Calculated properties

Within r2SCAN, Ga2NP (space group P3m1) (-1.5% biaxial strain in (0001), no Poisson relaxation) is found to have a DOS near EF (about ±0.2 eV) of 0.069 states/eV per atom.
WNbCo6 (space group P-6m2) was studied in PBE, where its DOS near EF (about ±0.2 eV) equals 0.854 states/eV per atom, its spin polarisation in the vicinity of the Fermi level equals 10.67 % and its maximum atom-resolved spin moment equals 0.392 Bohr magnetons.
C2CrMo (space group R-3m) was studied in RPBE, where its DOS near EF (about ±0.2 eV) equals 0.498 states/eV per atom, its avg. Fermi velocity vF equals 3.845 10⁵ m/s, its spin polarisation in the vicinity of the Fermi level equals 27.97 % and its maximum atom-resolved spin moment equals 1.702 Bohr magnetons.
NTi was studied in revTPSS, where its DOS near EF (about ±0.2 eV) equals 0.410 states/eV per atom and its avg. Fermi velocity vF equals 7.253 10⁵ m/s.
RbS2Se2TlYb2 (space group R3m) ((0001) biaxial strain, ε = -1.2%) was studied in PBEsol (remark: doubtful), where its DOS near EF (about ±0.2 eV) equals 1.585 states/eV per atom and its E(ε) − E(0) equals 1.587 meV atom⁻¹.
Within revTPSS, MnAl (space group Pm-3m) is found to have a DOS near EF (about ±0.2 eV) of 0.931 states/eV per atom, an avg. Fermi velocity vF of 2.791 10⁵ m/s, a spin polarisation in the vicinity of the Fermi level of -82.00 % and a maximum atom-resolved spin moment of 1.877 Bohr magnetons. Experiment gives MnAl (τ, P4/mmm) an ordered moment of 1.94 μB (for Mn).
Within PBE, GaGe2InTe5 (space group P3m1) is found to have a DOS near EF (about ±0.2 eV) of 0.331 states/eV per atom.
Within PBEsol, Mo2W (space group P-3m1) (+3.6% biaxial strain in (0001), no Poisson relaxation) is found to have a DOS near EF (about ±0.2 eV) of 0.596 states/eV per atom, an avg. Fermi velocity vF of 6.913 10⁵ m/s, an E(ε) − E(0) of 74.72 meV atom⁻¹ and a mean in-plane normal stress in the tension-positive convention of 20.23 GPa.
NiRu2 (space group C2/m) was studied in RPBE, where its DOS near EF (about ±0.2 eV) equals 1.196 states/eV per atom.
Within r2SCAN, rutile IrO2 (4 GPa) is found to have a DOS near EF (about ±0.2 eV) of 0.462 states/eV per atom.
Within PBEsol, simple cubic Bi (space group Pm-3m) is found to have a DOS near EF (about ±0.2 eV) of 0.535 states/eV per atom and an avg. Fermi velocity vF of 17.17 10⁵ m/s.
rock-salt EuS (space group Fm-3m) (uniaxial strain ε = +0.8% along [111]) was studied in TPSS (remark: doubtful), where its DOS near EF (about ±0.2 eV) equals 0.822 states/eV per atom and its spin polarisation in the vicinity of the Fermi level equals 83.56 %.
Within PBE, BiSb (space group P6_3/mmc) is found to have a DOS near EF (about ±0.2 eV) of 0.434 states/eV per atom and an avg. Fermi velocity vF of 7.305 10⁵ m/s.
Within PBE, C2NbTa (space group R-3m) (5 GPa) is found to have a DOS near EF (about ±0.2 eV) of 0.337 states/eV per atom, an avg. Fermi velocity vF of 7.507 10⁵ m/s and an enthalpy difference with respect to the P-6m2 structure of -228.1 meV atom⁻¹.
Ga3V (space group Pm-3n) was studied in PBEsol (remark: not the ground state; doubtful), where its DOS near EF (about ±0.2 eV) equals 1.039 states/eV per atom and its spin polarisation in the vicinity of the Fermi level equals 33.39 %.
Au3Be4Mg (space group R3) was studied in PBE, where its DOS near EF (about ±0.2 eV) equals 0.196 states/eV per atom.
COVW (space group R3m) was studied in PBE, where its DOS near EF (about ±0.2 eV) equals 0.492 states/eV per atom, its avg. Fermi velocity vF equals 4.022 10⁵ m/s, its orientationally averaged unscreened plasma frequency equals 4.644 eV, its ab-plane unscreened plasma frequency equals 5.567 eV, its Drude plasma frequency for light polarized along c equals 1.650 eV and its directionally averaged resistivity–mean free path product equals 10.77 10⁻¹⁶ Ω m².
Within PW91, BiLaPdSb (space group P4/nmm) is found to have a DOS near EF (about ±0.2 eV) of 0.642 states/eV per atom.
Within PBEsol, AuCu2Ti (space group P4/mmm) ((001) biaxial strain, ε = -2%) is found to have a DOS near EF (about ±0.2 eV) of 0.778 states/eV per atom, a spin polarisation in the vicinity of the Fermi level of 21.61 %, a maximum atom-resolved spin moment of 0.365 Bohr magnetons, an E(ε) − E(0) of 4.847 meV atom⁻¹ and a mean in-plane normal stress in the tension-positive convention of -2.401 GPa.
Within PBE, Cu5Pd (space group C2/m) ((010) biaxial strain, ε = -0.8%) is found to have a DOS near EF (about ±0.2 eV) of 0.304 states/eV per atom, an E(ε) − E(0) of 1.181 meV atom⁻¹ and a mean in-plane normal stress in the tension-positive convention of -1.830 GPa.
ε-CW2 ((0001) biaxial strain, ε = -1.5%) was studied in WC, where its DOS near EF (about ±0.2 eV) equals 0.593 states/eV per atom.
AgSnF6 (space group P-1) was studied in PBE, where its DOS near EF (about ±0.2 eV) equals 0.599 states/eV per atom.
Within LDA, Ba2CaOsO6 (space group Fm-3m) is found to have a DOS near EF (about ±0.2 eV) of 0.688 states/eV per atom, a spin polarisation in the vicinity of the Fermi level of 9.34 % and a maximum atom-resolved spin moment of 0.167 Bohr magnetons.
NiPdSi2 (space group Pmc2_1) (+3% biaxial strain in (100), no Poisson relaxation) was studied in PBEsol, where its DOS near EF (about ±0.2 eV) equals 0.310 states/eV per atom, its E(ε) − E(0) equals 26.48 meV atom⁻¹ and its mean in-plane normal stress in the tension-positive convention equals 9.948 GPa.
ReS4W (space group P-6m2) was studied in PBE, where its DOS near EF (about ±0.2 eV) equals 0.614 states/eV per atom, its spin polarisation in the vicinity of the Fermi level equals 5.56 % and its maximum atom-resolved spin moment equals 0.132 Bohr magnetons.
NbS4W (space group P-6m2) ((0001) biaxial strain, ε = +1%) was studied in PBE+D3(BJ), where its DOS near EF (about ±0.2 eV) equals 0.435 states/eV per atom, its E(ε) − E(0) equals 2.976 meV atom⁻¹ and its mean in-plane normal stress in the tension-positive convention equals 2.626 GPa.
Within PBE, Co3Cu (space group P4/mmm) is found to have a DOS near EF (about ±0.2 eV) of 1.072 states/eV per atom, an avg. Fermi velocity vF of 2.909 10⁵ m/s, a spin polarisation in the vicinity of the Fermi level of -71.52 % and a maximum atom-resolved spin moment of 1.701 Bohr magnetons.
C2HfZr (space group R-3m) (-3.6% biaxial strain in (0001), no Poisson relaxation) was studied in PBEsol, where its DOS near EF (about ±0.2 eV) equals 0.143 states/eV per atom, its E(ε) − E(0) equals 65.77 meV atom⁻¹ and its mean in-plane normal stress in the tension-positive convention equals -25.23 GPa.
Within PBE, YNbSi2 (space group Pmc21) is found to have a DOS near EF (about ±0.2 eV) of 0.287 states/eV per atom.
Ge2Pt5Si3 (space group C2/m) was studied in LDA, where its DOS near EF (about ±0.2 eV) equals 0.356 states/eV per atom.
Within LDA, MoN3W2 (space group P-6m2) is found to have a DOS near EF (about ±0.2 eV) of 0.514 states/eV per atom.
Within LAK, Cr3Si-type Nb3Rh is found to have a DOS near EF (about ±0.2 eV) of 0.557 states/eV per atom.